| Compound | Symmetry | System | Functional | Average distance between the defect N atom and 3 neighboring W atoms [Å] |
|---|---|---|---|---|
| 2H-WSe2 | P63/mmc | N on Se's site next to a vacancy of Se, 2H polytype, at the measured lattice, charge +1, C3v symmetry | GGA-PBEsol | 1.947 |